Formula	Symmetry	Case	Functional	Remark	Result
La3InO3	C2/m	neutral O vacancy (site 3 of 3), 28-atom cell	DFT (LDA)	doubtful	density of states within about 0.4 eV of the Fermi level 0.363 states/eV per atom
CaAu2GaAl	I-4m2	(100) surface, 4.1 Å film	DFT-r2SCAN	-	surface energy 1.1 J/m2